Calculated properties

CoMn3Te4 (space group P-3m1) by GGA-PBEsol (remark: not the ground state) → magnetic moment 1.3 μB per atom
beta-Co by PW91 → magnetic moment 1.7 μB per atom; vs experiment: saturation moment per atom = 1.7 μB (fcc, approximate value)